## bare Mo(110), bis(ethylcyclopentadienyl)ruthenium adsorbed on a full inhibitor layer of aniline (bound by aniline → C6H6N* + ½ H2; 2.6 per nm²), 1.54 nm² cell
transition-state theory on optB88-vdW//r2SCAN+rVV10 results
remark: not checked against measurements; with estimated vibrations
Arrhenius activation energy of molecular desorption (250 °C): 0.78 eV
log10 of the rate constant of molecular desorption in s⁻¹ (150 °C): 8.9
log10 of the rate constant of molecular desorption in s⁻¹ (250 °C): 10.7
log10 of the rate constant of molecular desorption in s⁻¹ (350 °C): 11.9

## pristine Ru(0001), tricarbonyl(1,3-cyclohexadiene)ruthenium adsorbed on a full inhibitor layer of pyridine (bound by pyridine → pyridine*; 2.5 per nm²), less one molecule per cell,, supercell area of 1.57 nm²
transition-state theory on optB88-vdW//r2SCAN+rVV10 results
remark: not checked against measurements; with estimated vibrations
Arrhenius activation energy of molecular desorption (250 °C): 3.23 eV
log10 of the rate constant of molecular desorption in s⁻¹ (150 °C): -17.6
log10 of the rate constant of molecular desorption in s⁻¹ (250 °C): -10.2
log10 of the rate constant of molecular desorption in s⁻¹ (350 °C): -5.3

## OH-covered wurtzite CoO(0001) (5.7 bridging OH/nm²) as a model for the native oxide on Co, HfCl4 adsorbed on a full inhibitor layer of aniline (bound by aniline + OH* → C6H6N* + H2O; 3.6 per nm²), supercell area of 1.40 nm²
transition-state theory on optB88-vdW//r2SCAN+rVV10 results
remark: not checked against measurements; this method nearly closes the oxide's gap; with estimated vibrations
Arrhenius activation energy of molecular desorption (250 °C): 2.51 eV
log10 of the rate constant of molecular desorption in s⁻¹ (150 °C): -12.0
log10 of the rate constant of molecular desorption in s⁻¹ (250 °C): -6.3
log10 of the rate constant of molecular desorption in s⁻¹ (350 °C): -2.4

## a-Si3N4 with 4.3 NH2/nm² and 4.3 NH/nm², (cyclopentadienyl)tris(dimethylamido)hafnium adsorbed on a full inhibitor layer of benzotriazole (bound by benzotriazole + NH2* → C6H4N3* + NH3; 3.4 per nm²), less one molecule per cell,, supercell area of 1.16 nm²
transition-state theory on HSE06-D3(BJ)//r2SCAN+rVV10 results
remark: not checked against measurements; one patch of a glass that a learned potential made; the slab has a lower form; with estimated vibrations
Arrhenius activation energy of molecular desorption (250 °C): 0.90 eV
log10 of the rate constant of molecular desorption in s⁻¹ (150 °C): 8.4
log10 of the rate constant of molecular desorption in s⁻¹ (250 °C): 10.4
log10 of the rate constant of molecular desorption in s⁻¹ (350 °C): 11.8

## amorphous TiO2 with 4.1 OH per nm², acetic acid adsorbed, 1.46 nm² cell
transition-state theory on ωB97M-V//r2SCAN+rVV10 results
remark: not checked against measurements; one patch of a glass that a learned potential made
Arrhenius activation energy of molecular desorption (250 °C): 1.18 eV
log10 of the rate constant of molecular desorption in s⁻¹ (150 °C): 4.0
log10 of the rate constant of molecular desorption in s⁻¹ (250 °C): 6.7
log10 of the rate constant of molecular desorption in s⁻¹ (350 °C): 8.5
log10 of the rate constant of molecular desorption in s⁻¹ (450 °C): 9.8

## bare W(110), MoO2Cl2 adsorbed on a full inhibitor layer of aniline (bound by aniline → C6H6N* + ½ H2; 2.0 per nm²), less one molecule per cell,, 1.48 nm² cell
transition-state theory on r2SCAN+rVV10 results
remark: not checked against measurements; with estimated vibrations
Arrhenius activation energy of molecular desorption (400 °C): 4.86 eV
log10 of the prefactor of molecular desorption in s⁻¹ (400 °C): 18.0
log10 of the rate constant of molecular desorption in s⁻¹ (250 °C): -28.9
log10 of the rate constant of molecular desorption in s⁻¹ (400 °C): -18.4
log10 of the rate constant of molecular desorption in s⁻¹ (550 °C): -11.8

## bare Cu(111), tricarbonyl(trimethylenemethane)ruthenium adsorbed on a full inhibitor layer of 1,3-dimethylimidazol-2-ylidene (bound by IMe → C5H7N2* + ½ H2; 3.4 per nm²), less one molecule per cell,, 1.48 nm² cell
transition-state theory on optB88-vdW//r2SCAN+rVV10 results
remark: not checked against measurements; with estimated vibrations
Arrhenius activation energy of molecular desorption (250 °C): 0.56 eV
log10 of the rate constant of molecular desorption in s⁻¹ (150 °C): 10.8
log10 of the rate constant of molecular desorption in s⁻¹ (250 °C): 12.1
log10 of the rate constant of molecular desorption in s⁻¹ (350 °C): 13.0

## pristine TiN(100), ZrCl4 adsorbed, supercell area of 1.16 nm²
transition-state theory on rev-vdW-DF2//r2SCAN+rVV10 results
remark: not checked against measurements
Arrhenius activation energy of molecular desorption (250 °C): 3.27 eV
log10 of the rate constant of molecular desorption in s⁻¹ (150 °C): -20.5
log10 of the rate constant of molecular desorption in s⁻¹ (250 °C): -13.0
log10 of the rate constant of molecular desorption in s⁻¹ (350 °C): -8.0
log10 of the rate constant of molecular desorption in s⁻¹ (450 °C): -4.3

## methylated amorphous SiO2 (a model of SiOCH), with 2.8 Si-CH3 and 1.4 OH per nm², MoCl5 adsorbed, 1.45 nm² cell
transition-state theory on r2SCAN+rVV10 results
remark: not checked against measurements; one patch of a glass that a learned potential made; the slab may have a lower form
Arrhenius activation energy of molecular desorption (250 °C): 0.69 eV
log10 of the prefactor of molecular desorption in s⁻¹ (250 °C): 17.5
log10 of the rate constant of molecular desorption in s⁻¹ (150 °C): 9.2
log10 of the rate constant of molecular desorption in s⁻¹ (250 °C): 10.8
log10 of the rate constant of molecular desorption in s⁻¹ (350 °C): 11.9
log10 of the rate constant of molecular desorption in s⁻¹ (450 °C): 12.6

## bare cubic TaN(100), distorted, bis(2,4-dimethylpentadienyl)ruthenium adsorbed, 1.54 nm² cell
transition-state theory on optB88-vdW//r2SCAN+rVV10 results
remark: not checked against measurements; includes a rearrangement of the surface; its electronic state is in doubt; the adsorbed molecule has a nearly broken bond; the ideal slab's distortion is peculiar to this cell
Arrhenius activation energy of molecular desorption (250 °C): 4.30 eV
log10 of the rate constant of molecular desorption in s⁻¹ (150 °C): -31.1
log10 of the rate constant of molecular desorption in s⁻¹ (250 °C): -21.3
log10 of the rate constant of molecular desorption in s⁻¹ (350 °C): -14.7
log10 of the rate constant of molecular desorption in s⁻¹ (450 °C): -9.9

## amorphous Al2O3 with 7.2 OH/nm², MoO2Br2 adsorbed on a full inhibitor layer of bis(dimethylamino)dimethylsilane (bound by SiMe2(NMe2)2 + H* → SiC4H12N* + C2H7N; 1.8 per nm²), supercell area of 1.11 nm²
transition-state theory on optB88-vdW//r2SCAN+rVV10 results
remark: not checked against measurements; one patch of a glass that a learned potential made; the slab has a lower form; with estimated vibrations
Arrhenius activation energy of molecular desorption (400 °C): 1.19 eV
log10 of the rate constant of molecular desorption in s⁻¹ (250 °C): 6.1
log10 of the rate constant of molecular desorption in s⁻¹ (400 °C): 8.6
log10 of the rate constant of molecular desorption in s⁻¹ (550 °C): 10.3

## amorphous HfO2 with 6.7 OH/nm², tetrakis(dimethylamido)hafnium adsorbed on a full inhibitor layer of acetylacetone (enol) (bound by Hacac + OH* → C5H7O2* + H2O; 3.3 per nm²), less one molecule per cell,, supercell area of 1.19 nm²
transition-state theory on optB88-vdW//r2SCAN+rVV10 results
remark: not checked against measurements; one patch of a glass that a learned potential made; with estimated vibrations
Arrhenius activation energy of molecular desorption (250 °C): 0.88 eV
log10 of the rate constant of molecular desorption in s⁻¹ (150 °C): 8.6
log10 of the rate constant of molecular desorption in s⁻¹ (250 °C): 10.6
log10 of the rate constant of molecular desorption in s⁻¹ (350 °C): 12.0

## amorphous MoO3 with 4.1 OH/nm² (model of the native oxide on Mo), RuO4 adsorbed, supercell area of 1.46 nm²
transition-state theory on ωB97M-V//r2SCAN+rVV10 results
remark: not checked against measurements; one patch of a glass that a learned potential made
Arrhenius activation energy of molecular desorption (250 °C): 0.41 eV
log10 of the rate constant of molecular desorption in s⁻¹ (150 °C): 10.7
log10 of the rate constant of molecular desorption in s⁻¹ (250 °C): 11.6
log10 of the rate constant of molecular desorption in s⁻¹ (350 °C): 12.3
log10 of the rate constant of molecular desorption in s⁻¹ (450 °C): 12.7